ordered GaAs$_{0.6}$Sb$_{0.4}$ [Cm, no. 8], neutral interstitial F, pure-element reservoirs, 30-atom supercell
functional: HSE06
remark: doubtful: it includes the strain energy of another functional's geometry
energy of formation: -1.6 eV

Na$_{2}$AgSbBr$_{6}$ [R3, no. 146], neutral Ag on the Na site (site 2 of 2), pure-element reservoirs, 40-atom supercell
functional: HSE06
remark: doubtful: it includes the strain energy of another functional's geometry
energy of formation: 2.5 eV

Y$_{6}$As$_{5}$S [C2/m, no. 12], neutral missing Y atom (site 2 of 2), pure-element reservoirs, 36-atom supercell
functional: SevenNet-0 (machine-learned potential)
energy of formation: 3.8 eV

Ta$_{6}$Nb$_{5}$ [C2/m, no. 12], neutral missing Nb atom (next to 3 Nb and 5 Ta), 33-atom simulation cell, Ta-rich chemical potentials
functional: r²SCAN
energy of formation: 3.1 eV

NaGeP [P3m1, no. 156], neutral interstitial Kr, pure-element reservoirs, 72-atom supercell
functional: HSE06
remark: doubtful: it includes the strain energy of another functional's geometry
energy of formation: 2.9 eV

Be$_{2}$H$_{3}$BO$_{5}$ [P1, no. 1], neutral missing Be atom (site 1 of 2), pure-element reservoirs, 33-atom supercell
functional: HSE06+D3(BJ)
remark: doubtful: it includes the strain energy of another functional's geometry
energy of formation: 10.9 eV

ordered GaSe$_{0.375}$S$_{0.625}$ [P1, no. 1], neutral missing Ga atom (site 2 of 8), pure-element reservoirs, 32-atom supercell
functional: r2SCAN+D3(BJ)
energy of formation: 2.5 eV

ordered Zr$_{2}$Ga$_{0.5}$Al$_{0.5}$ [P4/mcc, no. 124], neutral missing Ga atom, pure-element reservoirs, 24-atom supercell
functional: r²SCAN
energy of formation: 2.7 eV

Mg$_{3}$Y$_{3}$Cu$_{2}$Ga [P31m, no. 157], neutral missing Cu atom, pure-element reservoirs, 27-atom supercell
functional: r²SCAN
energy of formation: 1.2 eV

NbSi [P2$_{1}$3, no. 198], neutral missing Nb atom, 32-atom simulation cell, Si-rich chemical potentials
functional: LDA
remark: doubtful: it includes the strain energy of another functional's geometry
energy of formation: 2.9 eV

ordered Cd$_{0.5}$Hg$_{0.5}$S$_{0.5}$Se$_{0.5}$ [P3m1, no. 156], neutral missing Hg atom (next to 3 S and 1 Se), pure-element reservoirs, 36-atom supercell
functional: PBEsol+D3(BJ)
remark: doubtful: it includes the strain energy of another functional's geometry
energy of formation: 2.6 eV

La$_{3}$TiPd$_{12}$ [P4/mmm, no. 123], neutral missing Pd atom (site 1 of 5), pure-element reservoirs, 32-atom supercell
functional: PBEsol
energy of formation: 1.4 eV

Cs2BiF6 [P-3m1], neutral F interstitial, 27-atom cell, from the pure elements
functional: r²SCAN
remark: doubtful: the cells may differ in a second way, such as a distortion that only some of them made, so their differences needn't come from the stated change
energy of formation: -1.7 eV

ordered Hg$_{0.75}$Zn$_{0.25}$S [P$\bar{4}$3m, no. 215], neutral missing Zn atom, pure-element reservoirs, 32-atom supercell
functional: PBEsol+D3
remark: doubtful: it includes the strain energy of another functional's geometry
energy of formation: 3.7 eV

TaPt$_{2}$ [Immm, no. 71], neutral missing Ta atom, 27-atom simulation cell, Ta-rich chemical potentials
functional: TM
remark: doubtful: it includes the strain energy of another functional's geometry
energy of formation: 4.1 eV

Ge$_{3}$Si$_{2}$C [I$\bar{4}$m2, no. 119], neutral missing Ge atom (next to 4 Si), pure-element reservoirs, 54-atom supercell
functional: LDA
energy of formation: 1.5 eV

ordered In$_{0.5}$Ga$_{0.5}$P$_{0.5}$As$_{0.5}$ [R3m, no. 160], neutral missing As atom (site 2 of 4), pure-element reservoirs, 48-atom supercell
functional: PET-OMat-S (machine-learned potential)
energy of formation: 1.6 eV

Ca$_{5}$InSi$_{2}$ [Fmmm, no. 69], neutral missing Ca atom (14-fold site), pure-element reservoirs, 32-atom supercell
functional: HSE06
remark: doubtful: it includes the strain energy of another functional's geometry
energy of formation: 2.0 eV

ordered Ge$_{0.5}$Si$_{6.5}$C [Cm, no. 8], neutral C on the Si site (site 6 of 10), pure-element reservoirs, 32-atom supercell
functional: MACE-MPA-0 (machine-learned potential)
energy of formation: 1.0 eV

LiNbO3-type ZnPbO$_{3}$ [R3c, no. 161], neutral missing Pb atom, pure-element reservoirs, 40-atom supercell
functional: MS0
remark: doubtful: it includes the strain energy of another functional's geometry
energy of formation: 7.0 eV

Mg4CdZn3O8 [P1], neutral O vacancy (site 4 of 8), 32-atom cell, from the pure elements
functional: SevenNet-0 (machine-learned potential)
energy of formation: 3.8 eV

NiAgIn$_{4}$ [P4/mmm, no. 123], neutral missing In atom, pure-element reservoirs, 24-atom supercell
functional: r2SCAN+rVV10
remark: doubtful
energy of formation: 1.5 eV

Sr3Ta4O12 [Im-3], neutral N interstitial, 38-atom cell, from the pure elements
functional: SCAN+rVV10
remark: doubtful: it includes the strain energy of another functional's geometry
energy of formation: 1.4 eV

Co$_{7}$Cu [Fm$\bar{3}$m, no. 225], neutral Co on the Cu site, 32-atom simulation cell, Cu-rich chemical potentials
functional: PET-OMat-S (machine-learned potential)
energy of formation: -0.6 eV

In2Ga3BAs6 [Pmm2], neutral In vacancy (site 1 of 2), 24-atom cell, from the pure elements
functional: r2SCAN+SOC
remark: doubtful: it includes the strain energy of another functional's geometry
energy of formation: 2.8 eV

Ir$_{3}$Cu [P4/mmm, no. 123], neutral Cu on the Ir site (next to 12 Ir), 32-atom simulation cell, Cu-rich chemical potentials
functional: PET-OMat-S (machine-learned potential)
energy of formation: 0.8 eV

PtNi6Ge [P-6m2], neutral Ni vacancy (site 2 of 2), 24-atom cell, from the pure elements
functional: PET-OMat-S (machine-learned potential)
energy of formation: 1.0 eV

Ir$_{3}$RhAl$_{6}$ [P3m1, no. 156], neutral missing Ir atom (site 2 of 3), pure-element reservoirs, 30-atom supercell
functional: vdW-DF2
energy of formation: 1.4 eV

TaWS$_{2}$Se$_{2}$, neutral missing S atom (next to 2 Ta and 1 W) in a sheet, pure-element reservoirs, 36-atom supercell
functional: SevenNet-l3i5 (machine-learned potential)
energy of formation: 2.5 eV

Ge4Si11C [Cm], neutral C-on-Si antisite (site 11 of 11), 32-atom cell, from the pure elements
functional: PET-OMat-S (machine-learned potential)
energy of formation: 1.2 eV

SbSI [C2/m, no. 12], neutral Sb self-interstitial, pure-element reservoirs, 36-atom supercell
functional: HSE06+D3(BJ)
remark: doubtful: it includes the strain energy of another functional's geometry
energy of formation: 2.2 eV

BaAl$_{2}$Ti$_{2}$O$_{8}$ [P$\bar{3}$, no. 147], neutral missing O atom (3-fold site), pure-element reservoirs, 26-atom supercell
functional: MACE-MPA-0 (machine-learned potential)
energy of formation: 6.3 eV